compound, system, method, remark, quadrupole coupling C_Q of ⁷¹Ga [MHz]
amorphous In-Ga-Zn-O (In:Ga:Zn = 1:4:1), "Ga atom (bonded to 5 O; 3.73 Å from the defect) at interstitial H (charge -1; as H on metal; nearest metals Ga at 1.6 Å, Zn at 2.7 Å, Ga at 3.1 Å, Ga at 3.2 Å and Zn at 3.3 Å)", HSE06 on r2SCAN geometries, such values missed their lab check; a learned potential made the glass; usually not the lowest form at this charge, 16.8
amorphous GaZnO_x (Ga/Zn = 5/1), "Ga atom (bonded to 4 O at 1.82 to 1.96 Å), sample 6, generated by quenching, no defect introduced", r2SCAN with semicore states, such values missed their lab check; a learned potential made the glass, -35.8
amorphous InGaO_x (In/Ga = 1/2), "Ga atom (bonded to 4 O at 1.84 to 1.88 Å) (the lower in coupling of 2 such), sample 8, generated by quenching, no defect introduced", LAK on r2SCAN geometries, such values missed their lab check; a learned potential made the glass, -8.4
amorphous GaZnO_x (Ga/Zn = 2/1), "Ga atom (bonded to 4 O at 1.83 to 1.91 Å), sample 4, generated by quenching, no defect introduced", r2SCAN with semicore states, such values missed their lab check; a learned potential made the glass, 20.0